Computed values

DFT-PBEsol run on C1 Cu1 In1 Tb1 Y1 (Pmmm, No. 47), 1:1 superlattice finished: mean Tb–neighbor distance (2 nearest neighbors) = 2.470 Å